Computed values

Compound & Symmetry & Case & Method & Remark & Result \\
\hline
ordered YSc$_3$Al$_{0.5}$Ga$_{0.5}$N$_5$ & C2 & - & r2SCAN & - & average electron effective mass 0.32 m0 \\
AuHS & Aem2 & sheet, 3 layers & HSE12 & - & ionization potential (IP) 5.54 eV \\
Zr$_3$InCN & P$\bar{3}$m1 & neutral nitrogen monovacancy, 36 atoms per supercell, pure elements as reference & PBEsol & - & ΔE$_f$ 3.69 eV \\
TaPd & P4/nmm & titanium dopant on a palladium site, 1 of 16 replaced & r2SCAN & - & unit cell dimension a 3.286 Å; unit-cell parameter c 6.094 Å; avg. dopant–NN distance (14 neighbors) 2.952 Å; relative change in mean atomic volume 0.374 % \\
SrInP (100) & Pnma & film thickness 11.1 Å & SCAN+rVV10 & doubtful: it includes the strain energy of another functional's geometry & surface energy γ 0.92 J/m² \\
NaGaGeS$_4$ & I$\bar{4}$ & silicon dopant on a germanium site, 1 of 4 replaced & rSCAN & - & calculated maximum bandgap in the neighbourhood of the Fermi energy 3.402 eV; calculated HOMO-LUMO gap 3.402 eV \\
FeCoAl & P3m1 & neutral Fe-on-Co antisite (8-fold site), 36-atom cell & PBEsol & - & density of states N(E) averaged over approximately E$_F$ ± 0.4 eV 0.760 states/eV per atom; spin polarization near E$_F$ 4.84 %; total spin magnetic moment of the cell 27.32 μB; highest spin magnetic moment among all atomic sites 2.531 μB \\
V5B2P & I4/mcm & - & HSE06 & - & density of states N(E) averaged over approximately E$_F$ ± 0.4 eV 0.236 states/eV per atom \\